DFT results

A neutral Zn vacancy in Ti4ZnGe7 (I-4m2) (48-atom cell) was studied in hybrid DFT (HSE06), where its density of electronic states g(E) within roughly 0.4 eV on either side of the Fermi level equals 0.357 states/eV per atom.
Substitutional vanadium on the Cr site in Cr4AgZnS8 (F-43m, cubic) (12.5% V doping) was studied in DFT (r2SCAN), where its density of electronic states g(E) within roughly 0.4 eV on either side of the Fermi level equals 0.270 states/eV per atom, its spin polarization near EF equals 76.32 %, its M_tot per cell equals 21.02 μB and its maximum spin magnetic moment on a single atom equals 2.795 μB.
Within HISS, a neutral Ga-on-Hf antisite (site 2 of 2) in Hf4CuGaC2 (P-6m2, hexagonal) (32-site supercell) is found to have a density of electronic states g(E) within roughly 0.4 eV on either side of the Fermi level of 0.342 states/eV per atom.
A neutral Mo monovacancy (site 2 of 3) in VMo3Ga2C2 (P3m1, trigonal) (32-site supercell) was studied in DFT (r2SCAN) (remark: doubtful: the average over energy may be far from the value at the Fermi level itself, and can even change the other way), where its density of electronic states g(E) within roughly 0.4 eV on either side of the Fermi level equals 0.542 states/eV per atom.
V16CdIr15 (I4/mmm, tetragonal) was studied in TM, where its density of electronic states g(E) within roughly 0.4 eV on either side of the Fermi level equals 0.932 states/eV per atom.
Within r²SCAN+SOC, Hf6RuGa2 (P-62m, hexagonal) is found to have a density of electronic states g(E) within roughly 0.4 eV on either side of the Fermi level of 0.901 states/eV per atom.
Within hybrid DFT (HSE06), substitutional Ga on the Al site in BaZn3Al4 (P4/mmm, tetragonal) (substitution level 1/16) is found to have a density of electronic states g(E) within roughly 0.4 eV on either side of the Fermi level of 0.287 states/eV per atom.
Substitutional F on the O site in Bi3Se3O (P6_3/m, hexagonal) (substitution level 1/4) was studied in DFT (LDA) (remark: doubtful), where its density of electronic states g(E) within roughly 0.4 eV on either side of the Fermi level equals 0.388 states/eV per atom.
Ni3O4 (Cmmm) was studied in TASK (remark: not the ground state; doubtful), where its density of electronic states g(E) within roughly 0.4 eV on either side of the Fermi level equals 0.830 states/eV per atom.
Substitutional Fe on the Cu site (site 1 of 3) in La2NiCu3Si4 (P-4m2, tetragonal) (substitution level 1/9) was studied in SOGGA11, where its density of electronic states g(E) within roughly 0.4 eV on either side of the Fermi level equals 0.453 states/eV per atom, its spin polarization near EF equals 0.18 %, its M_tot per cell equals 0.435 μB and its maximum spin magnetic moment on a single atom equals 0.403 μB.
Within DFT (r2SCAN), Ag4Al5 (C2/m, monoclinic) is found to have a density of electronic states g(E) within roughly 0.4 eV on either side of the Fermi level of 0.309 states/eV per atom.
Pd6AuIn8 (R-3, rhombohedral) was studied in DFT-PBEsol, where its density of electronic states g(E) within roughly 0.4 eV on either side of the Fermi level equals 0.350 states/eV per atom, its Hill-averaged shear modulus GH equals 35.97 GPa, its Young's modulus (Voigt–Reuss–Hill average) equals 97.48 GPa, its C11 equals 154.2 GPa, its C12 equals 88.67 GPa and its C13 equals 80.82 GPa.
A neutral Al monovacancy (next to 6 Al and 8 Ru) in Ru3IrCu2Al6 (P4/mmm, tetragonal) (48-site supercell) was studied in DFT (r2SCAN), where its density of electronic states g(E) within roughly 0.4 eV on either side of the Fermi level equals 0.540 states/eV per atom.
Within hybrid DFT (HSE06), substitutional Si on the Sn site in BaAu2AlSn (Cmme, orthorhombic) (substitution level 1/6) is found to have a density of electronic states g(E) within roughly 0.4 eV on either side of the Fermi level of 0.390 states/eV per atom.
Within DFT (r2SCAN), MnRu4FeGa2 (P4/mmm, tetragonal) is found to have a density of electronic states g(E) within roughly 0.4 eV on either side of the Fermi level of 0.612 states/eV per atom and a maximum spin magnetic moment on a single atom of 3.048 μB.
Hg substituting for In in Y5InGa2 (Fmmm) (1 in 4) was studied in hybrid DFT (HSE06), where its density of electronic states g(E) within roughly 0.4 eV on either side of the Fermi level equals 0.636 states/eV per atom.
Substitutional Se on the P site (next to 6 Rh and 3 Ti) in TiRhP (P31m, trigonal) (substitution level 1/9) was studied in DFT-PBEsol, where its density of electronic states g(E) within roughly 0.4 eV on either side of the Fermi level equals 0.647 states/eV per atom.
Within TM, a neutral Al-on-Zr antisite in Zr2VAl3 (R-3m, rhombohedral) (24-site supercell) is found to have a density of electronic states g(E) within roughly 0.4 eV on either side of the Fermi level of 0.793 states/eV per atom.
Substitutional vanadium on the Ta site in L12 TaCo3 (substitution level 1/8) was studied in DFT-PBEsol, where its density of electronic states g(E) within roughly 0.4 eV on either side of the Fermi level equals 1.072 states/eV per atom.
A neutral Li monovacancy in LiCa2RuO6 (P2_1/c, monoclinic) (40-site supercell) was studied in r²SCAN+rVV10, where its density of electronic states g(E) within roughly 0.4 eV on either side of the Fermi level equals 0.343 states/eV per atom, its spin polarization near EF equals 64.96 %, its M_tot per cell equals 2.998 μB and its maximum spin magnetic moment on a single atom equals 0.465 μB.
Within r²SCAN+SOC, a neutral N monovacancy (next to 6 Nb) in ZrNb3N4 (P-6m2, hexagonal) (32-site supercell) is found to have a density of electronic states g(E) within roughly 0.4 eV on either side of the Fermi level of 0.357 states/eV per atom.
Substitutional N on the C site in TiCrC2 (P6_3/mmc, hexagonal) (substitution level 1/16) was studied in vdW-DF3-opt1, where its density of electronic states g(E) within roughly 0.4 eV on either side of the Fermi level equals 0.275 states/eV per atom.
Within mBEEF, a neutral In monovacancy in ScPd2In2 (P-3m1, trigonal) (30-site supercell) is found to have a density of electronic states g(E) within roughly 0.4 eV on either side of the Fermi level of 0.411 states/eV per atom.
Ta3VPt8Ni4 (I222, orthorhombic) was studied in r²SCAN+rVV10, where its density of electronic states g(E) within roughly 0.4 eV on either side of the Fermi level equals 0.575 states/eV per atom, its spin polarization near EF equals 18.30 % and its maximum spin magnetic moment on a single atom equals 1.332 μB.
ScCu5Ga6Si (P1, triclinic) (intermediate defect pair) was studied in DFT-PBEsol, where its density of electronic states g(E) within roughly 0.4 eV on either side of the Fermi level equals 0.271 states/eV per atom.
Within DFT-PBEsol, substitutional Cu on the Ag site (site 3 of 3) in Ag6Zn6Sn (C2/m, monoclinic) (substitution level 1/12) is found to have a density of electronic states g(E) within roughly 0.4 eV on either side of the Fermi level of 0.266 states/eV per atom.
A neutral Hf-on-Cu antisite (site 3 of 5) in YHfCu10 (Pmmm, orthorhombic) (24-site supercell) was studied in DFT (LDA), where its density of electronic states g(E) within roughly 0.4 eV on either side of the Fermi level equals 0.551 states/eV per atom.
Within r²SCAN+rVV10, Cu substituting for Cr in NbCrN (P4/nmm) (1 in 8) is found to have a density of electronic states g(E) within roughly 0.4 eV on either side of the Fermi level of 0.424 states/eV per atom.
Neutral interstitial N in Sr3GaO (Pm-3m, cubic) (40-site supercell) was studied in HISS, where its density of electronic states g(E) within roughly 0.4 eV on either side of the Fermi level equals 0.505 states/eV per atom.
Substitutional Cr on the Fe site in Mn2FeCo (Pmm2, orthorhombic) (substitution level 1/8) was studied in DFT (r2SCAN), where its density of electronic states g(E) within roughly 0.4 eV on either side of the Fermi level equals 1.162 states/eV per atom.
Within optB86b-vdW, a neutral Sn monovacancy in Y2InSn2 (P4/mbm, tetragonal) (30-site supercell) is found to have a density of electronic states g(E) within roughly 0.4 eV on either side of the Fermi level of 0.523 states/eV per atom.
Substitutional Hg on the Zn site (site 3 of 3) in CaZn11 (I4_1/amd, tetragonal) (substitution level 1/22) was studied in DFT (r2SCAN), where its density of electronic states g(E) within roughly 0.4 eV on either side of the Fermi level equals 0.187 states/eV per atom.